DFT results

r²SCAN+rVV10 gives the reaction HfCl4 → HfCl3* + Cl* at a full inhibitor layer of 1,3-diisopropylimidazol-2-ylidene (bound by IiPr → IiPr*; 1.3 per nm²), less one molecule per cell, on bare Cu(111) (1.48 nm² cell) a reacting Hf-Cl distance at the transition state of 3.07 Å and a reacting Cl-Cu distance at the transition state of 2.37 Å.